Calculated properties

monoclinic hafnium oxide [P21/c], complex formed by a Mg atom occupying a Hf lattice site and an O-site vacancy, O sublattice position coordinated by 3 Hf atoms, mean separation 2.08 Å, total spin magnetization 0 μB (charge state +2), 1 μB (charge state +1) by r2SCAN meta-GGA (remark: one charge is never the lowest (negative U); such energies were too low in their lab check) → vertical emission energy if radiative (electron capture at charge +2) 0.61 eV